DFT results

When NbNi8 (I4/mmm) is calculated with DFT-PBEsol (remark: the magnetic order is undecided), the largest atomic moment is 0.16 μB, the magnetisation is 0.11 T, the size of the spin polarisation at Fermi level is 36 % and the lead of parallel spins over the best other order is 0.0 meV per magnetic atom.